First-principles data

[ωB97X-D3(BJ)] gaseous GaMe(SH)⁻, singlet, anion of: methyl(sulfanyl)gallium: Ga-C distance = 2.082 Å, Ga-S distance = 2.397 Å, C-Ga-S angle = 92 degrees
[optB88-vdW//rev-vdW-DF2] C2H2 adsorbed on Si-terminated TiSi(210) (axes b < c < a) (remark: the same calculation in rev-vdW-DF2 missed its lab check): adsorption energy (negative if bound) = -2.46 eV, formation energy (against CH4(g) and H2(g)) = 1.97 eV
[r²SCAN on HSE06 geometries] bixbyite In2O3 (space group Ia-3), interstitial H next to interstitial O, charge 0, spin 1/2, about C1 symmetry, nucleus: In with 6 O at 2.13 to 2.26 Å, 2.5 Å from the atom with the most spin (remark: this charge is never the stable one; the isotropic part lacks core polarization): isotropic ¹¹⁵In hyperfine coupling a = -102 MHz, axial ¹¹⁵In hyperfine coupling b (A∥ = a + 2b) = -2.26 MHz
[r²SCAN+rVV10] Si32P4O74 supercell representing PSG with Si/P = 8, one NH3 molecule, one amorphous cell, at its Si7P2O9 ring bottleneck, nearest atom 2.32 Å from the center in the gas-free matrix, minimum penetrant–matrix distance H–O 2.05 Å (remark: not checked against measurements; the glass is a bond-switching model): barrier to permeation (highest point of the easiest path through the glass, relative to the free gas) = 0.08 eV, barrier to diffusion (highest point of the easiest path through the glass, relative to the lowest site) = 1.01 eV, zero-point correction to the barrier to permeation = 0.11 eV
[rev-vdW-DF2] gaseous Zn(tmeda)(OAc)2, from the crystal with space group C2/c, 2 formula units per primitive cell: dipole moment = 5.34 D, mean Zn-O bond length = 2.160 Å, mean Zn-N bond length = 2.213 Å
[HSE06 (partly with r²SCAN force constants) + T-matrix and Boltzmann transport] 3C-SiC (space group F-43m), F on C's site, charge +3, no free-carrier scattering, 1e20 defects/cm³ (remark: the same calculation in r2SCAN missed its lab check on dopants that give free carriers; rough, as a distortion around the defect is nearly unstable): mean phonon-defect scattering rate from the mass change alone (2 THz) = 0.0041 ns⁻¹, mean phonon-defect scattering rate from the mass change alone (3 THz) = 0.022 ns⁻¹, mean phonon-defect scattering rate from the mass change alone (4 THz) = 0.075 ns⁻¹, mean phonon-defect scattering rate from the mass change alone (6 THz) = 0.48 ns⁻¹, mean phonon-defect scattering rate from the mass change alone (8 THz) = 2.4 ns⁻¹, mean phonon-defect scattering rate from the mass change alone (12 THz) = 2.7 ns⁻¹
[LAK on r²SCAN geometries] glassy InGaZnO4, Ga atom (bonded to 4 O; 2.67 Å from the defect) at interstitial H (charge -1; as a hydroxyl; nearest metals Ga at 2.7 Å, In at 2.8 Å, In at 2.8 Å, Zn at 2.9 Å and In at 2.9 Å) (remark: such values missed their lab check; a learned potential made the glass; it may ionize in a larger cell; metals trap two of the electrons, and in HSE06 such forms are almost never as stable as charge +1): quadrupole coupling C_Q of ⁷¹Ga = 18.6 MHz
[r²SCAN-D4//ωB97X-D3(BJ)] gas-phase CoCl2(NH3) fragmentation yielding CoCl2 and NH3 (remark: not checked against measurements): bond dissociation energy at 0 K = 1.09 eV
[harmonic transition-state theory on optB88-vdW//rev-vdW-DF2] elementary step SiH3F* + * → SiH2F* + H* on Mo(111) (remark: the same calculation in rev-vdW-DF2 missed its lab check on barriers; it probably has a faster way to split): log10 of the forward rate constant in s⁻¹ (200 °C) = 12.7, log10 of the forward rate constant in s⁻¹ (300 °C) = 12.7, log10 of the forward rate constant in s⁻¹ (400 °C) = 12.8, log10 of the backward rate constant in s⁻¹ (300 °C, per site at unit coverages) = 0.7, log10 of the reaction probability per collision from the gas (300 °C) = 0.0
[transition-state theory on r²SCAN+rVV10 (no better than guessing on published processes)] bare TiN(100) vs. amorphous SiO2 (4.1 OH nm⁻²), initial uptake of MoCl5 after the inhibitor pyrrole (100 Pa; a layer with a one-molecule gap in each cell wherever it stays), p_precursor = 10 Pa (remark: this method missed its lab check on sticking probabilities; first steps on ideal surfaces, not a film's selectivity; one patch of a glass that a learned potential made; the slab has a lower form; this approach missed its lab check on selectivity; uptake on SiO2 is rough; uptake on TiN(100) may be too high): log10 of the uptake rate on TiN(100) over that on SiO2 (250 °C) = 1.0, log10 of the uptake rate on TiN(100) over that on SiO2 (400 °C) = 1.8, log10 of the uptake rate on TiN(100) over that on SiO2 (550 °C) = 2.2
[r²SCAN on r²SCAN+rVV10 geometries] 180° polarization domain wall on (11-20) in wurtzite-structure Ga0.933Sc0.067N, armchair inversion domain wall, one random 240-site supercell (remark: not checked against measurements): wall energy = 340 mJ/m², mean barrier for the wall to move one step, held flat = 297 mJ/m²
[HSE06 (relaxed in HSE06)] H interstitial in an amorphous Ga-Zn mixed oxide (Ga:Zn = 5:1 by moles of metal), 32 electron-trapping sites sampled, Fermi level at the CBM (remark: a learned potential made the glass): share of sites whose stable charge is +1 = 81 %, share of sites whose stable charge is -1 = 19 %